Simulation summary

Formula & Space group & Case & Functional & Vacuum work function [eV] \\
\hline
barium pernitride & C2/c & (010) surface plane, 8.7 Å film & DFT (PBE) & 1.70 \\
Al5Mn2 & P4/mbm & (100) surface plane, 4.4 Å film & DFT (PBE) & 4.14 \\